Computed values

According to LAK, HfZrVRe3 (P6_3mc) (+1.5% biaxial strain in the (0001) plane) has a density of states within about 0.4 eV of the Fermi level of 0.628 states/eV per atom. At the r²SCAN level, TiVSi2 (Pmm2) (+2.4% biaxial strain in the (010) plane) shows a density of states within about 0.4 eV of the Fermi level of 0.637 states/eV per atom and a mean in-plane stress, positive in tension of 4.135 GPa. According to RPBE+SOC, SnPbSi4Ge6 (Pm) (-4.5% biaxial strain in the (010) plane) has a density of states within about 0.4 eV of the Fermi level of 0.074 states/eV per atom. According to r²SCAN, AuInI4 (R-3m) has a density of states within about 0.4 eV of the Fermi level of 0.780 states/eV per atom. According to GGA-PBE, TiWAl2 (P3m1) has a density of states within about 0.4 eV of the Fermi level of 0.858 states/eV per atom. According to GGA-PBEsol, MnPdNi2 (Pmmm) has a density of states within about 0.4 eV of the Fermi level of 1.109 states/eV per atom and a largest spin moment on one atom of 3.077 μB. According to GGA-PBE, ZnMn2Se4 (Fd-3m) (+2.4% biaxial strain in the (001) plane, other dimensions held) has a density of states within about 0.4 eV of the Fermi level of 0.415 states/eV per atom, a spin polarisation near the Fermi level of 77.15 %, a largest spin moment on one atom of 3.833 μB, an energy relative to the unstrained cell of 9.167 meV/atom and a mean in-plane stress, positive in tension of 2.743 GPa. At the DFT-LDA level, Ni11Ge2Te4 (P4mm) (at 4 GPa) shows a density of states within about 0.4 eV of the Fermi level of 0.686 states/eV per atom. At the r²SCAN level, TiMo3CN3 (P3m1) (-0.75% biaxial strain in the (11-20) plane) shows a density of states within about 0.4 eV of the Fermi level of 0.430 states/eV per atom, an energy relative to the unstrained cell of 2.709 meV/atom and a mean in-plane stress, positive in tension of -5.544 GPa. At the PBE+D3(BJ) level, HfVS4 (P-6m2) (no spin) shows a density of states within about 0.4 eV of the Fermi level of 0.508 states/eV per atom and an energy relative to the ferromagnetic start of 52.26 meV per V atom. According to vdW-DF-cx, HfTaTi2O8 (Pmmm) (remark: doubtful: the cells may be in different spin or electronic states, so their differences needn't come from the stated change) has a density of states within about 0.4 eV of the Fermi level of 0.447 states/eV per atom. At the GGA-PBEsol level, Zr2Ta5C7 (C2/m) (+1.6% uniaxial strain along [001], other dimensions held) shows a density of states within about 0.4 eV of the Fermi level of 0.303 states/eV per atom, an energy relative to the unstrained cell of 5.452 meV/atom and a uniaxial stress, positive in tension of 9.461 GPa. According to rev-vdW-DF2, 1T'-MoTe2 (+1% uniaxial strain along [010]) has a density of states within about 0.4 eV of the Fermi level of 0.387 states/eV per atom, an energy relative to the unstrained cell of 0.576 meV/atom and a uniaxial stress, positive in tension of 0.882 GPa. According to GGA-PBE, ordered Zr0.5Hf0.5H (Pmm2) has a density of states within about 0.4 eV of the Fermi level of 0.517 states/eV per atom. According to PW91, Ta5N6 (P6_3/mcm) (remark: doubtful) has a density of states within about 0.4 eV of the Fermi level of 0.277 states/eV per atom. According to GGA-PBEsol, Hf5Zr2C7 (I4/mmm) (-3% biaxial strain in the (001) plane, other dimensions held) has a density of states within about 0.4 eV of the Fermi level of 0.147 states/eV per atom, an energy relative to the unstrained cell of 49.34 meV/atom and a mean in-plane stress, positive in tension of -22.96 GPa.